DFT results

We ran LAK on r²SCAN geometries on an O atom (bonded to 1 In, 1 Ga and 1 Zn; 3.02 Å from the defect) at an O vacancy (charge +2; the missing O was bonded to 2 In and 1 Ga; nearest metals In at 2.4 Å, Ga at 2.5 Å, In at 2.6 Å, Ga at 3.2 Å and In at 3.4 Å) in a-InGaZnO4 (low density, 5.24 g/cc) (remark: such values missed their lab check; a learned potential made the glass) and found that its C_Q(¹⁷O) is 5.02 MHz.

We ran r²SCAN+rVV10 on a gain peak (mostly the antisymmetric N-H stretch of hydrogen-bonded NH2 bonded to Si) in the infrared difference spectrum (after less before, reacting groups only, field normal to the surface, 20 cm-1 line width) of the step N-H* + HfCp(NMe2)3 → N-Hf(C5H5)(NMe2)2* + HNMe2 on (0001)-oriented β-Si3N4 with 6.0 NH2 and 6.0 NH surface species per nm² (A_cell = 1.5 nm²) (remark: not checked against measurements; the product may have lower forms) and found that its height-matched single-line IR intensity gained per simulation cell is 23 km/mol.

We ran ωB97M-V//ωB97X-D3(BJ) on gaseous Ru(CNMe) (name: (methyl isocyanide)ruthenium) and found that its Ru 4d character of the orbital vacated on vertical ionization is 100 % and its RMS radius of the orbital vacated by vertical ionization is 1.1 angstrom.

When a Zn atom (bonded to 5 O at 1.96 to 2.16 Å) in amorphous In-Ga-Zn oxide (In:Ga:Zn = 2:1:3) (defect-free, quenched sample 2) is calculated with LAK on r²SCAN geometries (remark: such values missed their lab check; a learned potential made the glass), the C_Q(⁶⁷Zn) is 31.0 MHz.

When the dissociation of adsorbed BHCl into adsorbed BH and Cl on W(110) is calculated with harmonic transition-state theory on r²SCAN+rVV10//rev-vdW-DF2 (remark: the same calculation in rev-vdW-DF2 missed its lab check on barriers), the log10 of the forward rate coefficient in s⁻¹ at 200 °C is 8.2, the log10 of the forward rate coefficient in s⁻¹ at 300 °C is 8.9, the log10 of the forward rate coefficient in s⁻¹ at 400 °C is 9.4 and the log10 of the reverse rate constant in s⁻¹ at 300 °C, per site at unit coverages is 1.6.

We ran ωB97M-V//PBE0-D3(BJ) on gaseous OsO (remark: spin-orbit coupling is treated only roughly; a ground state's spin is unsure) and found that its ground-state 2S+1 is 5.

When Nb3S4 (P63/m) (r2SCAN structure) is calculated with PBEsol + Boltzmann transport with a constant relaxation time (remark: the same calculation in r2SCAN missed its lab check on Hall coefficients for a constant mean free path; the mean Hall coefficient's sign depends on the scattering that is assumed; so anisotropic that a polycrystal's value can lie far from the mean), the ordinary Hall effect (OHE) coefficient in a weak a-axis magnetic field at 295 K (negative for electrons) is -5.07 ×10⁻¹⁰ m³/C, the ordinary part of the weak-field Hall coefficient at 295 K for H//c (RH < 0 if electron-like) is -0.206 ×10⁻¹⁰ m³/C and the ordinary Hall coefficient R0 in the weak-field limit at 295 K, averaged over directions (negative for electron-like carriers) is -3.44 ×10⁻¹⁰ m³/C.

We ran harmonic transition-state theory on r²SCAN+rVV10//rev-vdW-DF2 on the reaction Ti(CH3CH(CH3)O)4(NH2)* → Ti(CH3CH(CH3)O)4(NH)* + H* on N/Ti-terminated TiN(100) (remark: the same calculation in rev-vdW-DF2 missed its lab check on barriers) and found that its log10 of the forward rate coefficient in s⁻¹ at 200 °C is -0.2, its log10 of the forward rate coefficient in s⁻¹ at 300 °C is 2.2, its log10 of the forward rate coefficient in s⁻¹ at 400 °C is 3.9 and its log10 of the reverse rate constant in s⁻¹ at 300 °C, per site at unit coverages is 7.1.

We ran RPBE on rescaled PBEsol geometries on a freestanding 0.8 nm thick membrane with (110) surface orientation, made of CoAl (Pm-3m) (slab of 4 atomic layers, ordered Cl adlayer (8.9 atoms/nm²) on the top surface, 300 K, transport along [001]) (remark: not checked against measurements; the adsorbed atoms are so close that they probably repel and overlap) and found that its conductance per unit width in the ballistic limit is 8.72 G₀/nm, its Sharvin conductance per unit cross section GSh/A is 0.832 ×10¹⁵ S/m², its (G_bal/A)/(G_bal/A)_bulk is 1.78, its σ/σ_bulk (same constant τ) is 1.22 and its ballistic conductance normalized to the clean-film value in the same crystallographic direction is 0.945.

When the initial uptake of HfCl4 after the inhibitor isopropanol (100 Pa; a full layer wherever it stays) on bare W(110) versus amorphous Si3N4 with 4.3 NH2 and 4.3 NH per nm² (precursor at 10 Pa) is calculated with transition-state theory on r²SCAN+rVV10 (no better than guessing on published processes) (remark: this method missed its lab check on sticking probabilities; first steps on ideal surfaces, not a film's selectivity; one patch of a glass that a learned potential made; the slab has a lower form; this approach missed its lab check on selectivity; uptake on Si3N4 is rough; uptake on W(110) is rough), the log10(R_W(110)/R_Si3N4) for uptake at 150 °C is -10.0, the log10(R_W(110)/R_Si3N4) for uptake at 250 °C is -9.0 and the log10(R_W(110)/R_Si3N4) for uptake at 350 °C is -9.0.

We ran RPBE//rev-vdW-DF2 on the reaction Al(N(CH3)2)(CH3)* → Al(CH3)* + N(CH3)2* on Mo(111) and found that its transition-state energy relative to the adsorbed reactant is 0.35 eV.

When a C atom (in C5H7O; bonded to O and 2 C) of reacted acetylacetone (enol) (split into C5H7O (on Si) and OH (on Si)) on clean Si(100)-p(2×2) surface with asymmetric dimers (areal coverage of 0.85 per square nanometer) is calculated with HSE06 ΔSCF on r²SCAN+rVV10 geometries (remark: other products may be lower; less sure, as electrons probably drifted into a level that the hole pulls down), the C 1s XPS binding energy referred to the vacuum level of the surface before adsorption and calibrated to a single measured peak is 291.62 eV.

We ran rev-vdW-DF2 on CH3CC adsorbed on Al/Ir-terminated IrAl(110) and found that its shortest C-Ir distance (adsorbate C, surface Ir) is 1.91 angstrom, its shortest C-Al distance (adsorbate C, surface Al) is 2.19 angstrom, its longest C–C bond in the adsorbed species is 1.51 angstrom and its adsorbate C–H bond length is 1.10 angstrom.

We ran RPBE ΔSCF on r²SCAN+rVV10 geometries on a C atom (bonded to 3 H and Al, and to Al of the surface) of intact adsorbed AlMe3 on clean (110)-oriented NiAl surface (areal coverage of 1.08 per square nanometer) (remark: not checked against measurements) and found that its ΔEB(C 1s) relative to C bound to 3 H and Al in gaseous Me3Al, after adding the work function Φ of the adsorbate-free surface is -1.39 eV.

We ran DD-RSH-CAM on P incorporated on the In sublattice in wurtzite InN (P6_3mc) and found that its nearest-neighbour P–N distance, charge state +2 is 1.71 angstrom and its off-center displacement of P (charge state +2) is 0.00 angstrom.

We ran PBE0-D3(BJ)//ωB97X-D3(BJ) on the gas-phase dissociative ionization e⁻ + StBu → (CH3)2CS + CH3⁺ + 2 e⁻ (parent molecule: tert-butanethiyl radical) (remark: not checked against measurements) and found that its 0 K thermochemical limit for the reaction is 11.40 eV.

We ran ωB97M-V//ωB97X-D3(BJ) on the gas-phase ligand-exchange reaction Rh(CH2CHCH2)(CO)2 + BH3 → RhH(CO)2 + BH2CH2CHCH2 (remark: not checked against measurements) and found that its relative enthalpy ΔH of the singlet TS in step 2 of 2 at 298 K (separated reactants as zero) is -26.2 kJ/mol.

We ran LAK on r²SCAN geometries on an O atom (bonded to 1 In and 2 Ga; 2.55 Å from the defect) at an O vacancy holding one H (charge -1; as H on metal; the missing O was bonded to 1 In, 1 Ga and 1 Zn; nearest metals Zn at 1.5 Å, Ga at 1.6 Å, In at 2.4 Å, Ga at 3.1 Å and Zn at 3.3 Å) in amorphous indium gallium zinc oxide with an atomic ratio of In:Ga:Zn = 1:3:2 (remark: such values missed their lab check; a learned potential made the glass; the structure isn't a minimum in HSE06; metals trap two of the electrons, and in HSE06 such forms are almost never as stable as charge +1) and found that its C_Q(¹⁷O) is 5.18 MHz.

We ran r²SCAN+rVV10 on Hf on W's site beside a vacancy of S in free-standing monolayer 2H-WS2 (remark: not checked against measurements) and found that its formation energy when neutral (from hcp Hf, bcc W and α-S) is 2.38 eV.

When an In atom (neighbours O at 2.06, 2.09, 2.10, 2.10 and 2.32 Å; nearest metal Zn at 2.85 Å; 2.62 Å from the defect) at interstitial H (charge 0; as H on metal; nearest metals Zn at 2.2 Å, In at 2.5 Å, In at 2.6 Å, In at 2.9 Å and Zn at 3.0 Å) in amorphous In-Zn oxide (In:Zn = 1:2) is calculated with LAK on r²SCAN geometries (remark: a learned potential made the glass; the structure isn't a minimum in HSE06; this form is never the stable one in HSE06), the s-channel spin population in the atom's projector augmented-wave sphere is -0.003 electrons, the p component of the local spin magnetization in the PAW sphere is -0.004 electrons and the d spin density integrated over the atom's PAW sphere is 0.001 electrons.

We ran transition-state theory on r²SCAN+rVV10 on one HCl molecule in Si28B6P4O75 glass (a borophosphosilicate with Si, B and P in the atomic proportions 14:3:2) (at the bottleneck in one periodic cell, closest contact 1.97 Å between H of the gas and O of the glass, opening centred 1.49 Å from the nearest atom of the undisturbed structure) (remark: not checked against measurements; the glass is a bond-switching model; for the intact gas, which may also react with the glass; the gas reacts beyond the saddle; uncertain by an order of magnitude or more; a real film may be far more permeable) and found that its log_10 of the 200 °C dilute-gas permeability through that cell, expressed in mol s⁻¹ m⁻¹ Pa⁻¹ is -34.6, its log_10 of the 400 °C dilute-gas permeability through that cell, expressed in mol s⁻¹ m⁻¹ Pa⁻¹ is -28.8 and its log_10 of the 900 °C dilute-gas permeability through that cell, expressed in mol s⁻¹ m⁻¹ Pa⁻¹ is -22.9.

We ran ωB97M-V/C-PCM//B3LYP-D4 on the aqueous oxidation of the Ga-As bond of Ga(OH)2(H2O)-AsH2 (a cluster model of GaAs) by H2O2 (3 further explicit waters, etchant at 1 mol/L, multistep oxidation) (remark: this method missed its lab check; includes the metal's uptake of water; the metal may hold too few waters) and found that its relative Gibbs energy of the pre-reactive complex (25 °C, separated reactants as zero) is -11.7 kJ/mol, its Gibbs energy of the first intermediate relative to the separated reactants (with the bond whole and no new group other than water on the metal after the oxidant has split, 25 °C) is -226.5 kJ/mol, its Gibbs free energy change from the isolated reactants to the second transition state (involving 2 H transfers) at 25 °C is -224.3 kJ/mol, its Gibbs energy of the second intermediate relative to the separated reactants (with the bond whole and no new group other than water on the metal after the oxidant has split, 25 °C) is -245.6 kJ/mol, its Gibbs energy of the third transition state relative to the separated reactants (Ga-O forms and Ga-As breaks, 25 °C) is -231.5 kJ/mol and its ΔG(separated reactants → product complex) at 25 °C is -310.3 kJ/mol.

We ran RPBE on N adatom on clean Ru(0001) (surface concentration 0.99E14 cm-2) and found that its shortest adsorbate–surface N–Ru distance is 1.93 angstrom.

When gaseous CH2NHMe (name: methylaminomethyl radical) is calculated with binary-encounter-Bethe (BEB) theory on Hartree-Fock orbitals with an ωB97M-V threshold (remark: not checked against measurements), the total cross section for ionization by electron impact at 50 eV is 7.53 Å², the total cross section for ionization by electron impact at 70 eV is 8.02 Å², the total cross section for ionization by electron impact at 100 eV is 7.83 Å², the total cross section for ionization by electron impact at 200 eV is 6.24 Å², the total cross section for ionization by electron impact at 500 eV is 3.66 Å² and the total cross section for ionization by electron impact at 1000 eV is 2.22 Å².

We ran HISS on Te incorporated on the O sublattice in m-HfO2 (O sublattice position coordinated by 4 Hf atoms, mean separation 2.20 Å, total spin magnetization 0 μB (charge state +4), 1 μB (charge state +3)) (remark: it has rearranged away from the named sites; one charge is never the lowest (negative U); an unsure charge correction; the host also self-traps holes; such values missed their lab check) and found that its luminescence band width at 0 K for capture of a hole by the defect with charge +3 is 0.57 eV.

When an N atom (in C7H12NOZr; bonded to 2 C and Zr) of the adsorbed product of the step O-Zr(C5H5)(NMe2)2* + H2O → O-Zr(C5H5)(NMe2)(OH)* + HNMe2 (earlier: ZrCp(NMe2)3 binds at O-H and loses NMe2 as HNMe2) on (101) surface of α-cristobalite SiO2 with a single-silanol density of 4.9 nm⁻² (areal coverage of 0.61 per square nanometer) is calculated with r²SCAN+rVV10 (remark: the product may have lower forms), the minimum N–C bond length is 1.45 angstrom, the distance from N to its farthest bonded C neighbor is 1.46 angstrom, the nitrogen–zirconium bond length is 2.05 angstrom and the height above the topmost non-hydrogen atom of the adsorbate-free surface is 2.4 angstrom.

When the etch step (*N)2(*NCl)GaCl → the surface without it + GaCl(g) (GaCl leaving; once the site has reacted with 1 Cl2) on (10-10) face of GaN with no preadsorbed species (0.99 nm² slab model) is calculated with rev-vdW-DF2//r²SCAN+rVV10 (remark: not checked against measurements; a spin crossing wasn't calculated; it's only for a move to another site; the product is barely a minimum; the saddle may be that of another motion), the Ea,rev (from adsorbed products) is 0.02 eV.

We ran r²SCAN+rVV10 on polar o-ZrO2 with 6.25% of the cations replaced by Y and 1.56% of the O sites left vacant as compensation ((111)-oriented film at +1% biaxial strain, single Zr30Y2O63 special quasirandom structure) and found that its average transverse effective charge Z*T of Y is 3.98 e, its average transverse effective charge Z*T of Zr is 5.34 e and its average transverse effective charge Z*T of O is -2.67 e.

When gaseous As(vinyl)3 (name: trivinylarsine) is calculated with ωB97X-D3(BJ), the ZPE is 3.496 eV.

We ran HSE06 on r²SCAN geometries on an O vacancy holding one H (charge 0; as H on metal; the missing O was bonded to 4 In; nearest metals In at 1.9 Å, In at 2.0 Å, In at 2.4 Å, In at 3.8 Å and In at 3.8 Å) in a-In-Ga-O (cation ratio In:Ga = 3:1) (remark: not checked against measurements; a learned potential made the glass; it may ionize in a larger cell; this form is never the stable one in HSE06) and found that its standard deviation of the complete electron paramagnetic resonance line shape from hyperfine coupling to indium, gallium and hydrogen nuclei is 462.7 mT, its standard deviation σ of the entire In, Ga and H hyperfine pattern in ESR after removing the nucleus with the largest contribution is 62.8 mT and its normalized participation ratio of the spin density (~180-atom cell) is 0.042.

When the reaction Si-Si + HF → Si-F + H-Si of one molecule with one Si-Si bond in amorphous Si52N56H16 (a model of Si-rich SiN:H at 13 at.% H concentration) (at one 2.44 Å bond picked for a low product, with the attacked Si bonded to 3 N and 1 Si, and the leaving Si to 3 N and 1 Si at angles of 90°, 114° and 119° to the bond, in the product) is calculated with r²SCAN+rVV10 (remark: the glass is a bond-switching model), the net Bader charge of the silicon atom under attack is 3.14 e, the AIM charge on the departing silicon atom is 2.98 e, the Bader charge on the F atom of the molecule is -0.88 e and the Bader charge on the transferred H atom is -0.68 e.

When interstitial O adjacent to interstitial O in ordered Hf0.5Zr0.5O2 (Pc) (polar orthorhombic phase, Hf and Zr in alternate (001) planes, charge -1, spin 1/2, about C1 symmetry, nucleus: Hf with 7 O at 2.06 to 2.24 Å, 2.06 Å from the atom with the most spin) is calculated with HSE06 (remark: this charge is never the stable one; the isotropic part lacks core polarization), the isotropic hyperfine coupling constant of ¹⁷⁷Hf is -12.2 MHz and the dipolar ¹⁷⁷Hf hyperfine coupling constant T (A∥ = a_iso + 2T) is -0.45 MHz.